{"compound": "orthorhombic Sr2AuZn", "space_group": "Amm2, #38", "method": "PBEsol", "remark": "without LO-TO splitting", "highest zone-center phonon frequency [cm⁻¹]": 147}
{"compound": "orthorhombic GaAl2NP2", "space_group": "Imm2, #44", "method": "PET-OMAD-S+D3(BJ) (machine-learned potential)", "bulk modulus [GPa]": 108}